DFT results

Compound	Symmetry	Theory	Result	measured
CoLaO3	Pnma, orthorhombic	r2SCAN+U	ρ 6.85 g/cm3	CoLaO3 (R-3c): density = 7280 kg/m³ (298 K, theoretical density from lattice constants)
B4O3N2	Imm2, orthorhombic	r²SCAN	ρ 3.38 g/cm3; energy relative to competing phases 107 meV/atom; cohesive energy Ec 6.68 eV per atom	-